Calculated properties

When Ge5Si11 (P1, triclinic) is calculated with r2SCAN meta-GGA, the elastic constant C45 is 11.5 GPa, the elastic constant C46 is -5.0 GPa and the elastic constant C56 is -1.9 GPa.
When PdCuAu2 (Fm-3m) is calculated with r2SCAN meta-GGA, the formation energy from the elements is -0.07 eV/atom.
We ran r2SCAN+rVV10 shifted to the HSE06 gap on TlMnScSe3 (Cmcm, orthorhombic) and found that its refractive index n along [100] at λ = 589 nm is 3.24, its RI at 589 nm (along b) is 3.08 and its refractive index for 589 nm light polarised parallel to the c-axis is 3.35.
We ran r2SCAN meta-GGA on CaInAl (P-6m2, hexagonal) and found that its average volume per atom is 24.7 Å³/atom.
We ran HSE06 hybrid DFT on GaGeMoO6 (P42nm) and found that its calculated minimum direct energy gap is 2.45 eV.
We ran r2SCAN meta-GGA on Ti2CoNi (P4/mmm) and found that its worst-axis resistivity scaling figure of merit ρ_0 × λ is 15.7 ×10⁻¹⁶ Ω m².
When CuAg3 (C2/m) is calculated with r2SCAN meta-GGA, the average Bader volume of Cu is 12.5 Å³ and the average Bader volume of Ag is 17.0 Å³.
We ran r2SCAN meta-GGA on MoGa12Al6 (R-3, rhombohedral) and found that its σ_abs/V for a small spherical nanoparticle in water at λ = 400–700 nm is 7.9 μm²/μm³ and its σ_abs/V for a small spherical nanoparticle in water at λ = 700–1350 nm is 2.6 μm²/μm³.
When HfGeTe (P4/nmm, tetragonal) is calculated with r2SCAN meta-GGA, the density of states at the Fermi energy including spin-orbit interaction is 0.12 per eV per atom.
We ran r2SCAN meta-GGA on La2Y3Mg (P-1) and found that its nearest-neighbour Y–Mg distance is 3.21 Å and its nearest-neighbour La–Mg distance is 3.24 Å.
When BPSe4 (I222) is calculated with r2SCAN+rVV10, the mean Bader charge on boron atoms is 0.84 e, the mean Bader charge on phosphorus atoms is 0.54 e and the mean Bader charge on selenium atoms is -0.35 e.
We ran r2SCAN meta-GGA on Mg2Cu5Zn5 (Pmmm, orthorhombic) and found that its σ_abs/V for a small spherical nanoparticle in water at λ = 400–700 nm is 20 μm²/μm³ and its σ_abs/V for a small spherical nanoparticle in water at λ = 700–1350 nm is 2.7 μm²/μm³.
We ran r2SCAN meta-GGA on Sc4CoRh3 (P4/mmm, tetragonal) and found that its mean Bader charge on scandium atoms is 1.54 e, its mean Bader charge on cobalt atoms is -1.39 e and its mean Bader charge on rhodium atoms is -1.59 e.
When K3NdSm2S6 (C2/m, monoclinic) is calculated with r2SCAN+rVV10 shifted to the HSE06 gap (remark: 4f levels left out), the direct-transition absorption onset at α = 1 × 10⁴ cm⁻¹ is 3.66 eV, the calculated absorption onset relative to the band gap is 0.53 eV, the direct-transition absorption onset at α = 10 × 10⁴ cm⁻¹ is 3.77 eV, the absorption coefficient at 589 nm from direct transitions is 0.00 per μm and the limiting efficiency of a 0.5-micrometre-thick solar cell based on the direct absorption spectrum is 0.6 %.
When Ca5AgGa4 (P4/mmm, tetragonal) is calculated with r2SCAN meta-GGA, the σ_abs/V for a small spherical nanoparticle in water at λ = 400–700 nm is 30 μm²/μm³ and the σ_abs/V for a small spherical nanoparticle in water at λ = 700–1350 nm is 4.9 μm²/μm³.
We ran r2SCAN+rVV10 on W3Te2S4 (P3m1, trigonal) and found that its nearest-neighbour W–S distance is 2.43 Å and its nearest-neighbour W–Te distance is 2.69 Å.
When Rh4Sn3Te (Pm, monoclinic) is calculated with r2SCAN meta-GGA, the electric field gradient V_zz at Te is -8.95 ×10²¹ V/m² and the asymmetry parameter η of the Te EFG tensor is 0.60.
When BaCaBr4 (P2/c, monoclinic) is calculated with r2SCAN+rVV10, the mean Bader charge on barium atoms is 1.58 e, the mean Bader charge on calcium atoms is 1.57 e and the mean Bader charge on bromine atoms is -0.79 e.
We ran r2SCAN meta-GGA on ZnGa6Sn2 (C2/m, monoclinic) and found that its Zn 3d contribution to N(E_F) in states per eV per Zn atom is 0.020, its Ga 4s contribution to N(E_F) in states per eV per Ga atom is 0.12, its Ga 4p contribution to N(E_F) in states per eV per Ga atom is 0.30, its Sn 5s contribution to N(E_F) in states per eV per Sn atom is 0.097 and its Sn 5p contribution to N(E_F) in states per eV per Sn atom is 0.35.
When La2Ni2Ga3Sn (Cmmm) is calculated with r2SCAN meta-GGA, the worst-axis resistivity scaling figure of merit ρ_0 × λ is 87.0 ×10⁻¹⁶ Ω m².
We ran r2SCAN meta-GGA on Sr2Mg4AlSn3 (P-4m2) and found that its mean Bader charge on strontium atoms is 1.38 e, its mean Bader charge on magnesium atoms is 1.43 e, its mean Bader charge on aluminum atoms is -1.18 e and its mean Bader charge on tin atoms is -2.44 e.
We ran r2SCAN meta-GGA on SrNb6Sn6 (P6/mmm, hexagonal) and found that its shear modulus is 71.5 GPa, its Young's modulus of elasticity is 178 GPa, its Poisson ratio (ν) is 0.24, its mass density is 7.90 g cm⁻³, its bulk modulus of elasticity is 114 GPa and its A_U is 0.04.
When CoAl5 (Pmma, orthorhombic) is calculated with r2SCAN meta-GGA, the width of the photon-energy range with hyperbolic dispersion is 0.00 eV and the mean imaginary part of the interband dielectric function from 800 to 2500 nm is 49.
We ran r2SCAN meta-GGA on GdScS3 (Pnma, orthorhombic) and found that its average electron effective mass is 3.00 m₀.